Q: What does r2SCAN on HSE06 geometries give for a substitutional Pt impurity at the Si site in 3C-carborundum (space group #216) (3C polytype, charge +1, spin 1/2, about C1 symmetry, nucleus: C with 4 Si at 1.88 to 1.89 Å, 4.76 Å from the atom with the most spin, mean of 2 alike) (remark: in a test radical the isotropic part was over 25% off the all-electron value)?
A: The isotropic HFCC for ¹³C is 19.9 MHz and the b(¹³C) (where A∥ = a + 2b) is 2.99 MHz.

Q: What does PBEsol on HSE06 geometries give for a substitutional Zn impurity in cubic diamond (carbon) (charge +1, spin 3/2, about Td symmetry, nucleus: C with 4 C at 1.53 to 1.54 Å, 2.33 Å from the atom with the most spin, mean of 12 alike)?
A: The isotropic HFCC for ¹³C is 6.47 MHz, the b(¹³C) (where A∥ = a + 2b) is 1.78 MHz and the Voronoi spin population of the atom is 0.039 electrons.

Task: estimate the PBEsol on HSE06 geometries result for a defect pair of a substitutional C impurity at the Al site and a substitutional Ca impurity at the Al site in α-aluminum(III) oxide (space group #167) (charge +1, spin 1/2, about C1 symmetry, nucleus: C with 3 O at 1.28 to 1.30 Å, part of the defect, 2.71 Å from the atom with the most spin) (remark: a lower, rearranged state exists).
Answer: isotropic HFCC for ¹³C 0.01 MHz, b(¹³C) (where A∥ = a + 2b) 0.63 MHz and Voronoi spin population of the atom 0.000 electrons